Calculated properties

B trapped at a vacancy in cobalt (P6_3/mmc, No. 194) (ferromagnetic state, B–Co coordination number 12) was studied in RPBE (remark: not checked against measurements), where its binding energy of interstitial B to the vacancy (positive if they attract, without zero-point energy) equals 1.39 eV and its binding energy of interstitial B to the vacancy (positive if they attract, with zero-point energy) equals 1.49 eV.
Within ωB97M-V/SMD//B3LYP-D4, the aqueous cleavage of the Si-F bond of Si(OH)3-F by water (helped by NH4⁺) (3 additional explicit H₂O, etchant at 1 mol L⁻¹, alternative pathway (associative) rather than the lowest found) (remark: this method missed its lab check) is found to have a Gibbs energy barrier at 25 °C (largest rise from the reactants or any minimum reached first) of 85.3 kJ/mol.
An O atom (in Cl3GaHHfO2; bonded to Ga and Hf) of the adsorbed product of the step Ga-O-H* + HfCl4 → Ga-O-HfCl3* + HCl (earlier: GaMe3 binds at O-H and loses Me as CH4, then H2O replaces the grafted group's Me with OH, releasing CH4 (twice)) on α-cristobalite SiO2 (101) with silanol number α_OH = 4.9 nm⁻² (single silanols) (θ = 0.61 nm⁻²) was studied in HSE06 ΔSCF on r²SCAN+rVV10 geometries (remark: not checked against measurements; the product may have lower forms), where its core-level O 1s binding-energy shift (relative to O bonded to 2 H in gaseous H2O) equals -3.39 eV.
Within ωB97M-V/SMD//B3LYP-D4 with no outer waters, [Ru(OH)3(H2O)3] in water (octahedral, S = 1/2) is found to have a lowest Wiberg bond order from Ru to hydroxide of 0.49, a highest Wiberg bond order from Ru to hydroxide of 0.66, a lowest Wiberg bond order from Ru to water of 0.23 and a highest Wiberg bond order from Ru to water of 0.24.
Within HSE06 on r²SCAN geometries, an In atom (bonded to 5 O at 2.06 to 2.23 Å) in amorphous InGaZnO_x (In/Ga/Zn molar ratio 2/1/2) (non-defective cell, melt-quench realization 4) (remark: such values missed their lab check, which had only other elements; a learned potential made the glass) is found to have a quadrupole coupling C_Q of ¹¹⁵In of 90 MHz.
Within r²SCAN ΔSCF, the nearest metal to an H on metal at interstitial H (charge -1) in a-InGaZnO4 at a low density of 4.75 g/cm³ (remark: not checked against measurements; a learned potential made the glass; some sites aren't minima in HSE06; some sites include a lasting rearrangement of the glass; most sites probably have a lower form) is found to have a scatter (1σ) of the core-level Ga 2p binding-energy shift (over 15 sites where that is Ga) of 0.20 eV and a scatter (1σ) of the core-level In 3d binding-energy shift (over 10 sites where that is In) of 0.33 eV.
the transition state of the gas-phase reaction HfCp2Cl2 + Si(OH)2(OSiH3)2 → Hf(OSi(OH)(OSiH3)2)Cp2Cl + HCl (singlet path; second reactant: a molecular model of a geminal silanol; surface modeled: silica) was studied in ωB97X-D3(BJ), where its magnitude of the imaginary frequency equals 107 cm-1 and its total Hirshfeld charge on the first reactant's atoms equals 0.06 e.
A surface Hf atom (bonded to 3 O and 4 F, and to N of the adsorbate; 2.1 Å below the adsorbate-free surface's top heavy atom) beside intact adsorbed pyridine on fluorinated monoclinic HfO2(-111), with 18.3 F per nm² (coverage 0.76 per nm²) was studied in r²SCAN on r²SCAN+rVV10 geometries (remark: the surface is metastable, as it has a lower form; a bond of the surface opens), where its Bader charge of Hf (ground state) equals 2.71 e and its Bader charge of Hf (with the core hole, counting its charge) equals 2.86 e.
wet-chemical oxidation by aqueous HO2⁻ of the Ge-H bond in GeH(GeH3)F-H (cluster model for germanium) (3 additional explicit water molecules, 1 M etchant, stepwise oxidation) was studied in LC-ωPBE-D3(BJ)/SMD//B3LYP-D4 (remark: this method missed its lab check), where its Gibbs energy of the reactant complex relative to the separated reactants (25 °C) equals 23.5 kJ/mol, its Gibbs energy of the first transition state relative to the separated reactants (Ge-O forms and 2 H transfers, 25 °C) equals 29.8 kJ/mol, its Gibbs energy of the intermediate relative to the separated reactants (adduct, 25 °C) equals -10.1 kJ/mol, its Gibbs energy of the second transition state relative to the separated reactants (H-O forms, Ge-H breaks and O-O breaks, 25 °C) equals 134.9 kJ/mol and its Gibbs energy of the product complex relative to the separated reactants (25 °C) equals -386.8 kJ/mol.
Within scalar-relativistic CCSD(T), the Mg + Si system (two neutral atoms in free space) (lowest-energy electronic solution found, vs. two non-interacting atoms) (remark: not checked against measurements) is found to have an interaction energy (2.4 Å apart) of -0.826 eV.
Within B2GP-PLYP-D3(BJ)//ωB97X-D3(BJ), gaseous ZrCl4(AsH3) (name: (arsine)tetrachlorozirconium) (remark: not checked against measurements) is found to have a vertical ionization energy of 10.32 eV, an adiabatic ionization energy of 9.55 eV, a vertical electron affinity of 0.97 eV, an adiabatic electron affinity of 1.44 eV and an anion vertical detachment energy of 1.84 eV.
Within PBE0-D3(BJ)//ωB97X-D3(BJ), gaseous W(OH)3 (name: trihydroxotungsten) (remark: not checked against measurements) is found to have an anion vertical detachment energy of 0.91 eV.
Within r²SCAN on r²SCAN+rVV10 geometries, a T-phase (P42/nmc) Hf0.5Zr0.5O2 (001) film with 4 layers of metal ions and vacuum on both sides (indexed with a = 3.6 Å, b = 3.6 Å, c = 5.2 Å, Hf and Zr on alternating planes, each surface with 2 × (2 F in place of one O) per 26 Å²) (remark: not checked against measurements) is found to have an energy of the crystal that it was cut from relative to the bulk monoclinic (P21/c) phase of 113.7 meV per cation.
Li dopant on the Al sublattice at the (11-20)-plane 180° domain wall in wurtzite AlN (armchair polarity inversion boundary, -2 charge state, one defect for every 107 Å² of boundary) was studied in PBEsol on r²SCAN+rVV10 geometries (remark: not checked against measurements; uncorrected for its images' field, which can attract the wall), where its binding energy to the wall (positive if they attract) equals 0.127 eV and its size of its energy difference between the two domains equals 0.000 eV.
antipolar orthorhombic (Pbca) ZrO2 with Ce on 18.8% of the cation sites (stress-free, one quasi-random Zr26Ce6O64 cell) was studied in PBEsol (remark: not checked against measurements), where its calculated band gap (counting any defect levels) equals 2.07 eV.
The reaction GaCl3(g) + H* → GaCl2* + HCl(g) (exchange with a surface group; the two bonds swap partners) at a surface Ge atom next to Si on hydrogen-terminated Si(001)-2×1 surface (2.36 nm² surface cell) was studied in r²SCAN+rVV10, where its zero-point correction to the activation barrier (from the adsorbed state) equals -0.09 eV, its zero-point correction to the transition-state energy (relative to the separated reactants) equals -0.08 eV, its zero-point correction to the adsorption energy before reaction equals 0.01 eV and its zero-point correction to the reaction energy (from the separated reactants to the separated products) equals -0.04 eV.